First-principles data

Calculations on the reaction Nb-O + HF → Nb-F + H-O of one molecule with one Nb-O bond in a-Nb$_2$O$_5$ (at one 2 Å bond picked as typical, with the attacked Nb bonded to 6 O, and the leaving O to 2 Nb at an angle of 163° to the bond) with r2SCAN on r2SCAN+rVV10 geometries (remark: barely checked against measurements; a learned potential made the glass; other bonds change too; probably about 0.2 eV too low, to judge by coupled cluster on molecules; the search is unsure in glasses with a metal; includes the molecule's move from another atom, where it may react more easily; the attacked bond doesn't fully break) yield a ΔE‡ relative to the molecule's lowest minimum beside the bond of 1.07 eV.
Calculations on the elementary step Ir(cyclo[C(CH$_2$CH$_2$)CHCHCHCH])(CHD)* → Ir(CHD)* + cyclo[C(CH$_2$CH$_2$)CHCHCHCH]* over Ir(100) (chd: 1,3-cyclohexadiene) with optB88-vdW//rev-vdW-DF2 (remark: this method puts whole depositions too far uphill; an adsorbate's ring lies on the surface, and has nearly left its metal) yield an energy of reaction with all species adsorbed separately of -0.52 eV.
Calculations on the aqueous oxidation of the Si-Si bond of SiHF2-SiH3 (a cluster model of silicon) by ClO⁻ (3 further explicit waters, etchant at 1 mol/L, multistep oxidation) with DLPNO-CCSD(T)/CBS//B3LYP-D4 plus ωB97M-V/SMD solvation (remark: this method missed its lab check; the vibrations don't confirm a saddle) yield a ΔG of TS1 for Si-O bond formation at 25 °C with respect to the separate reactants of 37.1 kJ/mol.
Calculations on the reaction Rh(EtCp)(cod)* → Rh(cyclo[CH2CH2CHCHCH2CHCHCH])(EtCp)* + H* on Rh(211) precovered with 1.1 (EtCp) per nm² (1.78 nm² cell, cod: 1,5-cyclooctadiene) with harmonic transition-state theory on rev-vdW-DF2 (remark: this method missed its lab check on clean surfaces' barriers; may be too fast, as any rise to the separated fragments isn't counted) yield a decadic logarithm of the reactive sticking coefficient at 300 °C in the absence of blocking by the layer of 0.0.
Calculations on an O atom (neighbours Ga at 1.87 Å (which has 4 O), Ga at 1.88 Å (5 O), In at 2.22 Å (6 O), Zn at 2.37 Å (4 O)) in amorphous InGaZnO$_4$ with a low mass density of 5.24 g cm⁻³ (defect-free, quenched sample 6, 1 eV broadening, energy scale calibrated to ZnO's measured peak) with r2SCAN with a full core hole (remark: such values missed their lab check; a learned potential made the glass) yield a rising-edge energy at 0.25 Mb in the O K-edge absorption spectrum of 532.56 eV, a center of gravity of the O K-edge absorption from 528 to 548 eV of 538.43 eV, an O K-edge XANES peak energy (peak 1 of 3) of 534.2 eV, an O K-edge NEXAFS peak energy (2nd peak out of 3) of 535.8 eV and an energy position of peak 3 of 3 in the O K-edge absorption spectrum of 538.0 eV.
Calculations on B on Si's site in diamond cubic Si [Fd-3m] (charge -1) with PBEsol (partly with r2SCAN force constants) + T-matrix (remark: not checked against measurements) yield a lowest resonance frequency in phonon scattering from the phase shifts, including broad resonances of 6.4 THz.
With r2SCAN, we obtain for an O atom (bonded to 3 In and 1 Ga; 3.75 Å from the defect) at an O vacancy with one H 3.6 Å away (charge -1; as H on metal; the missing O was bonded to 2 In, 1 Ga and 1 Zn; the metals nearest to the vacant site are Zn at 1.8 Å, In at 1.8 Å, Zn at 2.5 Å, In at 2.7 Å and In at 3.5 Å) in amorphous In-Ga-Zn oxide (In:Ga:Zn = 4:1:1) (remark: such values missed their lab check; a learned potential made the glass; it may ionize in a larger cell; metals trap two of the electrons, and in HSE06 such forms are almost never as stable as charge +1) a ¹⁷O quadrupole coupling constant (C_Q) of -3.35 MHz and an EFG asymmetry parameter η of 0.44.
Calculations on N$_{O}$-Mg$_{Zr}$ in monoclinic ZrO$_2$ [P2$_1$/c, monoclinic] (in its lowest form at each charge) with HSE06 (remark: not checked against measurements) yield a (+2/+1) level relative to the valence band maximum of 2.13 eV, a pressure dependence of the (+2/+1) level above E$_V$, d(E$_T$ − E$_V$)/dP of -15 meV/GPa and a linear pressure coefficient of E$_{CBM}$ − ε(+2/+1) of 12 meV/GPa.
Calculations on an ordered substitutional alloy with Mg occupying 1/16 of the Ru sites in Ru [P6$_3$/mmc, hexagonal] (neutral Ru15Mg cell of symmetry P-6m2, in tension along [0001], other stresses relaxed) with r2SCAN (remark: run without spin, though a magnetic state lies lower at the highest stress) yield an ε$_{trans}$ (⊥ load, ⊥ [2$\bar{1}$$\bar{1}$0]) at ε$_{axial}$ = +1% of -0.2 %, an ε$_{trans}$ (⊥ load, ⊥ [2$\bar{1}$$\bar{1}$0]) at ε$_{axial}$ = +2.5% of -0.6 %, an ε$_{trans}$ (⊥ load, ⊥ [2$\bar{1}$$\bar{1}$0]) at ε$_{axial}$ = +5% of -1.1 %, an ε$_{trans}$ (⊥ load, ⊥ [2$\bar{1}$$\bar{1}$0]) at ε$_{axial}$ = +7.5% of -1.5 %, an ε$_{trans}$ (⊥ load, ⊥ [2$\bar{1}$$\bar{1}$0]) at ε$_{axial}$ = +10% of -1.9 % and an ε$_{trans}$ (⊥ load, ⊥ [2$\bar{1}$$\bar{1}$0]) at ε$_{axial}$ = +12.5% of -2.4 %.
With HSE06 + transition-state theory with r2SCAN prefactors, we obtain for an O vacancy binding two H atoms in amorphous In-Ga-Zn-O (In:Ga:Zn = 4:2:3) (mean over sites) (remark: a learned potential made the glass; not checked against measurements; in r2SCAN it would probably ionise first at some sites; leaves out hops that are too fast for the theory, which lowers the mean) a log10 of the hop rate (s⁻¹) for the lowest-barrier H jump between metal atoms, charge state 0, 400 °C of 7.8.
With r2SCAN on HSE06 geometries, we obtain for V$_{N}$-Li$_{Al}$ in wurtzite AlN [P6$_3$mc, hexagonal] (charge +2, spin 1/2, about Cs symmetry, nucleus: N with 3 Al at 1.88 to 1.90 Å and 1 Li at 2.20 Å, with the most spin) (remark: in a test radical the isotropic part was over 25% off the all-electron value) a ¹⁴N isotropic hyperfine coupling constant of 36.1 MHz and a nitrogen-14 anisotropic hyperfine parameter (A∥ − a)/2 of 29.9 MHz.
Calculations on gaseous MoH4 (name: molybdenum tetrahydride) with binary-encounter-Bethe (BEB) theory on G0W0 levels//ωB97X-D3(BJ) (remark: not checked against measurements) yield a σ$_{max}$ (total electron-impact ionization) of 7.74 Å² and an electron ionization (EI) cross-section peak energy of 64 eV.